According to PBEsol, the calcium rhodium iron arsenide CaRhFeAs2 (F222) has a N(E) within ~0.4 eV of E_F of 0.648 states/eV per atom.
According to MS-PBEl, Si substituting for Sb in zirconium vanadium antimonide Zr6VSb2 (P31m) (sublattice concentration 1/6) (remark: doubtful: it includes the strain energy of another functional's geometry) has a substitution energy E_sub of 0.40 eV.
Measurements on undoped SrTa2O6 (orthorhombic, Pnma) find a band gap of 4.4 eV. At the DSH level, Ru substituting for Ta in SrTa2O6 (Pnma) (1 in 8) shows a calculated largest energy gap near the Fermi level of 4.280 eV, a calculated energy of the lowest unoccupied state relative to the highest occupied state of 4.280 eV, a total spin moment per cell of 3 Bohr magnetons and a max. atomic spin moment m_s of 1.931 Bohr magnetons.
According to SevenNet-0 (machine-learned potential), Hf7Ta (Im-3m) has a highest Γ-point phonon frequency of the simulation cell of 85.36 1/cm.
At the HSE06 level, the (100) face of calcium nickel phosphide CaNi2P4 (Fddd) (6.4 Å thick film) shows a calculated bandgap of 0.00 eV.
According to PBEsol, the (101) surface of Ba4CuZn (P4/mmm) (11.5 Å film) has a surface energy σ of 0.47 J/m^2.
According to TM, Nb substituting for Ti in Hf2TiSiC4 (P3m1) (1 in 4) has a calculated largest energy gap near the Fermi level of 0.844 eV and a calculated energy of the lowest unoccupied state relative to the highest occupied state of 0.000 eV.
At the PBEsol+SOC level, CoCu2Al2 intermetallic (I4/mmm) shows a net magnetic moment μ of 0.29 μ_B/atom.
According to r2SCAN, CdRhF6 (R-3) has a max. atomic spin moment m_s of 0.645 Bohr magnetons.
According to HSE06, Ga substituting for Cu in MgCu2SiS4 (Pmn21) (1 in 8) has a lattice parameter a of 7.502 Å, a unit-cell edge length b of 6.651 Å, a unit-cell parameter c of 6.245 Å, an avg. dopant–NN distance (4 neighbors) of 2.720 Å and a relative variation of the volume per atom of 2.576 %.
According to PBEsol, Ag substituting for Pd in cerium palladium antimonide CePdSb (P6_3/mmc) (dopant: Ag, 12.5%) (remark: doubtful: the average over energy may be far from the value at the Fermi level itself, and can even change the other way) has a spin polarisation in the vicinity of the Fermi level of 73.46 %.
According to HSE06, Hf substituting for Ca in CaAgCu4 intermetallic (F-43m) (sublattice concentration 1/4) has a substitution energy E_sub of 0.25 eV.
At the LDA level, the (001) face of SrCu2In5 intermetallic (C2/m) (4.0 Å thick film) shows a calculated bandgap of 0.00 eV.
According to PBEsol, the zinc tantalum oxide ZnTa2O6 (Imm2) (remark: doubtful) has an electron band mass of 0.79 m₀.
According to HSE06, Ir2InGa intermetallic (P4/mmm) has a N(E) within ~0.2 eV of E_F of 0.254 states/eV per atom and an average electron speed at the Fermi level of 9.346 10⁵ m/s.
According to PBEsol, neutral interstitial Te in BaFeTeO6 (P312) (supercell of 27 atoms) has a calculated energy of the lowest unoccupied state relative to the highest occupied state of 0.000 eV.